Within PET-OMat-S+D3(BJ) (machine-learned potential), Cs$_4$Pt$_2$S$_2$TeSe in Cm is found to have a shear sound speed (polycrystalline) of 1.369 km s⁻¹ and a Debye temperature from elastic constants of 144.5 K.
Within SCAN+rVV10, MgZnSe2 in R-3m (-1.2% biaxial strain in the (10-10) plane) is found to have an E$_{strained}$ − E$_{unstrained}$ of 2.834 meV per atom and an average in-plane normal stress (+ tensile, − compressive) of -1.833 GPa.
Within HSE, WN in P6$_3$/mmc is found to have a calculated band-gap energy of 0.0 eV.
InAsO$_2$ in R-3m was studied in DFT-LDA, where its V/N equals 14 Å^3/atom.
TiRh$_3$ in Pm-3m was studied in GGA-PBEsol, where its lowest Γ-point phonon frequency excluding acoustic modes (imaginary reported as negative) equals 173.3 cm⁻¹.
Sc$_3$InAl$_2$N$_6$ in Pmmm was studied in HSE, where its cell length a equals 3.084 Å, its unit-cell edge length b equals 4.422 Å, its lattice constant c equals 9.340 Å, its density equals 5.054 g/cm3 and its avg. NN distance r$_{NN}$ equals 2.140 Å.
Within WC, ordered Ga$_{0.2}$Al$_{0.8}$N in I4/m is found to have a calculated band-gap energy of 3.3 eV.
BaRh$_6$Si$_4$ in P-6m2 was studied in PET-MAD-S 1.6 (machine-learned potential), where its lowest Γ-point phonon frequency excluding acoustic modes (imaginary reported as negative) equals 100.6 cm⁻¹.
Ba$_2$SF$_2$ in P-3m1 was studied in r²SCAN (remark: without LO-TO splitting), where its maximum zone-center phonon frequency (no LO-TO splitting) equals 265 cm⁻¹.
ordered Ge$_{0.75}$Si$_{0.25}$ in P-4m2 (at p = 2 GPa) was studied in DFT-LDA (remark: doubtful: the gap is so narrow that the bands may be inverted), where its electron effective mass m* equals 0.10 m_e.
Within LDA (VWN), SrCdSSe in R3m is found to have an orientationally averaged effective hole mass (harmonic average) of 0.516 m_e.
Sn2HfGeN4 in Cm was studied in GGA-PBEsol, where its calculated E$_g$^dir equals 1.570 eV.
Within GGA-PBEsol, CaY$_2$Al$_9$ in R-3m is found to have an E$_f$ of -0.3 eV per atom.
Sn$_2$Pb$_2$CGe$_3$ in Pmm2 was studied in vdW-DF3-opt2, where its density of electronic states g(E) within roughly 0.2 eV on either side of the Fermi level equals 0.218 states/eV per atom.
omega-phase Ti (uniaxially strained by +2.4% along [1-100]) was studied in r²SCAN, where its lowest Γ-point phonon frequency excluding acoustic modes (imaginary reported as negative) equals 121.9 cm⁻¹.
TiCd$_2$ in P6/mmm was studied in DFT-LDA, where its net magnetic moment μ equals 0.0 Bohr magnetons per atom.
Ca$_2$Ag$_6$AlGa$_3$ in P-6m2 was studied in GGA-PBEsol, where its compression modulus equals 81 GPa.
Within DD-PBE0+SOC, SnO$_2$ in Ibam is found to have a calculated E$_g$^dir of 4.328 eV. Experiment gives SnO2 (rutile, P42/mnm) a band gap of 3.7 eV.
Within GGA-PBEsol, FeNi$_2$S$_4$ in C2/m (constrained to the FeNi$_2$Se$_4$ lattice) (remark: doubtful: it relaxed to a cell whose proportions differ from the given one's by over 8%) is found to have a density of electronic states g(E) within roughly 0.2 eV on either side of the Fermi level of 0.835 states/eV per atom, a spin polarization near the Fermi level of -26.13 % and a maximum spin magnetic moment on a single atom of 2.267 Bohr magnetons.
Within SevenNet-l3i5 (machine-learned potential), Rh$_3$Sn in I4/mmm (-3% (100) biaxial strain, out-of-plane dimension fixed) is found to have an E$_{strained}$ − E$_{unstrained}$ of 39.06 meV per atom and an average in-plane normal stress (+ tensile, − compressive) of -14.65 GPa.
Within HSE, RuCoPbO$_6$ in P312 (at p = 6 GPa) is found to have a net magnetic moment μ of 0.3 Bohr magnetons per atom.
Within GGA-PBEsol, SrY$_3$Zn$_2$ in P4/mmm is found to have a density of electronic states g(E) within roughly 0.2 eV on either side of the Fermi level of 1.338 states/eV per atom, an isotropic shear modulus μ (Hill approximation) of 24.45 GPa, a VRH Young's modulus of 60.79 GPa, an elastic stiffness constant C$_{11}$ of 72.18 GPa, an elastic stiffness constant C$_{12}$ of 24.96 GPa and an elastic stiffness constant C$_{13}$ of 25.82 GPa.
Within N12, InRhF6 in R-3 is found to have a calculated E$_g$^dir of 1.632 eV.
Within vdW-DF3-opt2, CaMgTe$_2$ in P4/mmm is found to have a V/N of 29 Å^3/atom.
Within rVV10, RbTaSCl$_4$ in C2 (remark: without LO-TO splitting) is found to have a maximum zone-center phonon frequency (no LO-TO splitting) of 471 cm⁻¹.
Within GGA-PBEsol, Y$_3$Sc$_2$Ga$_2$N$_7$ in R-3m is found to have a lowest Γ-point phonon frequency excluding acoustic modes (imaginary reported as negative) of 58.28 cm⁻¹.
ZnTlAlSe$_3$Te in P1 was studied in GW (G0W0 from r2SCAN), where its calculated E$_g$^dir equals 1.465 eV.
Nb2Ag in Fmmm was studied in GGA-PBEsol, where its lowest Γ-point phonon frequency excluding acoustic modes (imaginary reported as negative) equals 73.26 cm⁻¹.
SiP in P-3m1 (-1% biaxial strain in the (0001) plane) was studied in rev-vdW-DF2, where its lowest Γ-point phonon frequency excluding acoustic modes (imaginary reported as negative) equals 106.6 cm⁻¹, its mean phonon thermal conductivity κ$_{ph}$ at a temperature of 300 K equals 60.91 W/m-K, its κ$_{ph}$(300 K) perpendicular to the c axis equals 89.28 W/m-K, its lattice contribution to the c-axis thermal conductivity at room temperature equals 4.168 W/m-K and its Tr(κ$_L$)/3 at room temperature with zero isotopic mass variance equals 62.40 W/m-K.
Within GGA-PBEsol, Ti2MoGa in P4/mmm is found to have a compression modulus of 155 GPa.
Within GGA-PBEsol, Cd3HgS4 in P3m1 is found to have a V/N of 25 Å^3/atom.
LuIr in P6$_3$/mmc (uniaxially strained by +2.4% along [0001]) was studied in r²SCAN, where its calculated band-gap energy equals 0.0 eV.